First-principles data

crystal, case, method, remark, result
"hydroxylated β-Ga2O3(010), with 5.8 terminal OH and 5.8 bridging OH per nm²", "Ga atom (in C2H6GaO3; bonded to O and C, and to 2 O of the surface) of the adsorbed product of the step O-GaMe2* + O3 → O-GaMe(OOOMe)* (earlier: GaMe3 binds at O-H and loses Me as CH4), coverage 0.73 per nm²", PBEsol ΔSCF on r²SCAN+rVV10 geometries, "its lab check passed, but had no case like this; the product may have lower forms", binding energy offset of the gallium 2p3/2 photoemission peak from the substrate's own peak 0.50 eV
clean (10-10) surface of GaN, "surface Ga atom (bonded to 3 N, and to O of the adsorbate; 0.1 Å below the adsorbate-free surface's top heavy atom) beside intact adsorbed Mo(CO)6, coverage 1.01 per nm²", PBEsol ΔSCF on r²SCAN+rVV10 geometries, "its lab check passed, but had no case like this", binding energy offset of the gallium 2p3/2 photoemission peak from the substrate's own peak 0.39 eV
a-InGaZnO4 (6.9 OH/nm²), "surface Ga atom (bonded to 3 O, and to N of the adsorbate; 1.1 Å below the adsorbate-free surface's top heavy atom) beside the adsorbed product of the step O-H* + O-Hf(NMe2)3* → (O)2Hf(NMe2)2* + HNMe2 (earlier: Hf(NMe2)4 binds at O-H and loses NMe2 as HNMe2), coverage 0.86 per nm²", r²SCAN ΔSCF on r²SCAN+rVV10 geometries, "its lab check passed, but had no case like this; one small patch, and a learned potential made the glass; the surface is metastable, as it has a lower form; the product may have lower forms", binding energy offset of the gallium 2p3/2 photoemission peak from the substrate's own peak 0.37 eV; initial-state contribution to the Ga 2p3/2 core-level shift relative to the substrate peak 0.29 eV; final-state contribution to the Ga 2p3/2 core-level shift relative to the substrate peak 0.08 eV
clean (110) surface of In0.5Ga0.5As, "surface Ga atom (bonded to 3 As, and to C of the adsorbate; 0.2 Å below the adsorbate-free surface's top heavy atom) beside reacted GaMe3 (split into C2H6Ga (on As) and CH3 (on Ga)), coverage 0.69 per nm²", HSE06 ΔSCF on r²SCAN+rVV10 geometries, "its lab check passed, but had no case like this; the alloy is an ordered stand-in; other products may be lower", binding energy offset of the gallium 2p3/2 photoemission peak from the substrate's own peak -0.43 eV
non-crystalline Al2O3 carrying 7.2 fluorine atoms per nm² of surface, "Ga atom (bonded to 3 C, and to O of the surface) of intact adsorbed GaEt3, coverage 0.90 per nm²", r²SCAN ΔSCF on r²SCAN+rVV10 geometries, "not checked against measurements; one small patch, and a learned potential made the glass; the surface is metastable, as it has a lower form; a bond of the surface opens", gallium 2p3/2 core-level binding-energy shift relative to gas-phase TEG Ga bonded to 3 C 1.10 eV; initial-state part of the Ga 2p3/2 shift (relative to Ga bonded to 3 C in gaseous GaEt3) 1.89 eV; final-state (screening) part of the Ga 2p3/2 shift (relative to Ga bonded to 3 C in gaseous GaEt3) -0.79 eV
"hydroxylated m-HfO2(-111) termination (per nm²: 2.3 terminal OH, 2.3 μ-OH, 2.3 H2O)", "Ga atom (in C2H6Ga; bonded to 2 C, and to 2 O of the surface) of the adsorbed product of the step O-H* + GaMe3 → O-GaMe2* + CH4, coverage 0.76 per nm²", r²SCAN ΔSCF on r²SCAN+rVV10 geometries, not checked against measurements; the product may have lower forms, "ΔBE(Ga 2p3/2) relative to Ga bonded to 3 C in GaMe3(g) -1.32 eV; initial-state Ga 2p3/2 binding energy shift vs. Ga bonded to 3 C in gas-phase GaMe3 -0.41 eV; gallium 2p3/2 core-level shift, final-state component, relative to Ga bonded to 3 C in gaseous trimethylgallium (TMGa) -0.91 eV"
hydroxylated w-ZnO(0001) with a bridging OH coverage of 5.6 nm⁻², "Ga atom (in CH3Ga; bonded to C, and to 3 O of the surface) of the adsorbed product of the step O-H* + O-GaMe2* → (O)2GaMe* + CH4 (earlier: GaMe3 binds at O-H and loses Me as CH4), coverage 0.92 per nm²", r²SCAN ΔSCF on r²SCAN+rVV10 geometries, not checked against measurements; the slab has an unscreened polarization field; the product may have lower forms, "ΔBE(Ga 2p3/2) relative to Ga bonded to 3 C in GaMe3(g) -3.26 eV; initial-state Ga 2p3/2 binding energy shift vs. Ga bonded to 3 C in gas-phase GaMe3 -2.16 eV; gallium 2p3/2 core-level shift, final-state component, relative to Ga bonded to 3 C in gaseous trimethylgallium (TMGa) -1.10 eV"